1. amorphous SiO2 of ordinary density, built by bond switching, reaction Si-O + H2O → Si-OH + H-O of one molecule with one Si-O bond, at one 1.63 Å bond picked for a low transition state, with the attacked Si bonded to 4 O, and the leaving O to 2 Si at an angle of 130° to the bond: rev-vdW-DF2 on r2SCAN+rVV10 geometries (remark: barely checked against measurements; the glass is a bond-switching model; probably about 0.2 eV too low, to judge by coupled cluster on molecules) relative TS energy ΔE_TS (w.r.t. the gas-phase reactant and guest-free glass) 0.44 eV, reaction barrier measured from the molecule's most stable state beside the bond 0.62 eV
2. bare Cu(111), reaction Hf(NEtMe)4 → Hf(NEtMe)3* + NEtMe* (Hf(NEtMe)4 = tetrakis(ethylmethylamido)hafnium) at a full inhibitor layer of ethanol (bound by EtOH → C2H5O* + ½ H2; 4.7 per nm²), less one molecule per cell,, 1.48 nm² cell: optB88-vdW//r2SCAN+rVV10 (remark: not checked against measurements; from a constrained structure, not a true saddle; the inhibitors move aside, over an unknown barrier) E_TS relative to the separated reactants -0.67 eV, activation energy from the adsorbed state 0.56 eV, TS energy on the inhibited surface relative to that on the uninhibited surface, each at its best site 0.43 eV
3. bare (0001) face of ruthenium, reaction TiCl4 → TiCl3* + Cl* at a full inhibitor layer of acetylacetone (enol) (bound by Hacac → C5H7O2* + ½ H2; 2.5 per nm²), less one molecule per cell,, supercell area of 1.57 nm²: optB88-vdW//r2SCAN+rVV10 (remark: not checked against measurements; from a constrained structure, not a true saddle; other bonds change too) E_TS relative to the separated reactants -1.85 eV, TS energy on the inhibited surface relative to that on the uninhibited surface, each at its best site 0.82 eV
4. amorphous Si3N4 with 4.3 NH2 and 4.3 NH per nm², reaction N-H* + Ru(C6H6)(chd) → N-Ru(C6H6)(chd·H)* (Ru(C6H6)(chd) = (benzene)(1,3-cyclohexadiene)ruthenium) at a full inhibitor layer of acetylacetone (enol) (bound by Hacac + NH2* → C5H7O2* + NH3; 3.4 per nm²), less one molecule per cell,, 1.16 nm² cell: HSE06-D3(BJ)//r2SCAN+rVV10 (remark: not checked against measurements; a spectator ligand has slipped on or left its metal; an unconfirmed saddle; its edge-sharing tetrahedra may be unusually reactive; one patch of a glass that a learned potential made; the slab has a lower form) E_TS relative to the separated reactants 2.26 eV, activation energy from the adsorbed state 2.90 eV, TS energy on the inhibited surface relative to that on the uninhibited surface, each at its best site 1.30 eV
5. amorphous Al₂O₃ surface with an OH density of 7.2 nm⁻², reaction O-H* + WF6 → O-WF5* + HF at a full inhibitor layer of bis(dimethylamino)dimethylsilane (bound by SiMe2(NMe2)2 + H* → SiC4H12N* + C2H7N; 1.8 per nm²), less one molecule per cell,, supercell area of 1.11 nm²: optB88-vdW//r2SCAN+rVV10 (remark: not checked against measurements; one patch of a glass that a learned potential made; the slab has a lower form) E_TS relative to the separated reactants -0.24 eV, activation energy from the adsorbed state 0.67 eV, TS energy on the inhibited surface relative to that on the uninhibited surface, each at its best site 0.38 eV
6. bare (110) face of tungsten, reaction Mo(NtBu)2(NMe2)2 → Mo(NtBu)(NMe2)2* + NtBu* (Mo(NtBu)2(NMe2)2 = bis(tert-butylimido)bis(dimethylamido)molybdenum) at a full inhibitor layer of pyridine (bound by pyridine → C5H4N* + ½ H2; 4.7 per nm²), supercell area of 1.48 nm²: rev-vdW-DF2//r2SCAN+rVV10 (remark: not checked against measurements; a surface atom is drawn up, over an unknown barrier; from a constrained structure, not a true saddle) E_TS relative to the separated reactants 5.58 eV, activation energy from the adsorbed state 6.20 eV, TS energy on the inhibited surface relative to that on the uninhibited surface, each at its best site 10.03 eV